Simulation summary

Task: estimate the HSE result for RbNa2LiSc4O8 (P63/mmc).
Answer: formation energy -2.9 eV/atom

Task: estimate the r²SCAN result for AgGaTe2 (P-4m2).
Answer: formation energy -0.3 eV/atom
Measurements on AgGaTe2 (I-42d) find a formation enthalpy of -140.2 kJ/mol, or -0.3633 eV/atom.

Q: What does HSE give for Be3Zn2GeSi4N10 (Pmc21, No. 26)?
A: The formation energy is -1.0 eV/atom.

Task: estimate the HSE result for TaTl3O4 (Pmn21, No. 31).
Answer: formation energy -1.6 eV/atom